| crystal | space group | case | theory | remark | migration barrier for interstitial Cu along the easiest path, by a learned potential [eV] |
|---|---|---|---|---|---|
| ilmenite-type manganese metastannate | - | ion: Cu, by: interstitial, directions: 1 | a learned potential (on structures that it relaxed and DFT didn't) | - | 1.006 |
| laihunite (Fe₃Si₂O₈) | - | ion: Cu, by: interstitial, directions: 1 | a learned potential (on structures that it relaxed and DFT didn't) | here with no correction for the supercell's size | 2.258 |
| SnV₄O₁₂ | C2 | ion: Cu, by: interstitial, directions: 1 | a learned potential (on structures that it relaxed and DFT didn't) | here with no correction for the supercell's size | 0.655 |
| MnGa2O4 | Fd-3m | ion: Cu, by: interstitial, directions: 1 | a learned potential (on structures that it relaxed and DFT didn't) | - | 0.407 |